| Formula | Space group | Functional | Result |
|---|---|---|---|
| Na14Cd2O9 | P-3, trigonal | r2SCAN meta-GGA | energy above hull 2 meV/atom; cohesive energy 3.08 eV/atom; density 3.12 g/cm³ |
| CdIn2SnBr6 | P4mm, tetragonal | r2SCAN+rVV10 | energy above hull 99 meV/atom; cohesive energy 2.67 eV/atom; density 4.39 g/cm³; formation energy with spin-orbit coupling -0.758 eV/atom |